Calculated properties

1. layered monoclinic germanium diselenide, vacancy on the germanium sublattice (V_Ge), Wyckoff site 4e at 0.17, 0.15, 0.28, growth conditions giving the lowest defect formation energy: r2SCAN+rVV10 with HSE06 band edges (remark: further charges may be stable) formation energy ΔEf with the Fermi level at the center of the bandgap 0.89 eV